Computed values

crystal	symmetry	system	theory	result
SnHgS₂ (0 0 1) surface	P1̄	d_slab = 9.2 Å	HSEsol	calculated lowest direct band-gap energy E_dir 1.300 eV
Ti2Mo2AlC3	P3m1	N substituting for C (site 6 of 6), 16.7% N	DFT-r2SCAN	D(E) averaged from about 0.4 eV below to about 0.4 eV above EF 0.445 states/eV per atom